Simulation summary

With DFT-r2SCAN, we obtain for the (010) surface of Ga2Al2AsSb3 (space group Cm) (10.7 Å film) an electron affinity (EA) of 4.16 eV.
With MS-PBEl, we obtain for the (110) surface plane of orthorhombic WPd4Au (space group #47) (4.5 Å film) a calculated band-gap energy of 0.00 eV.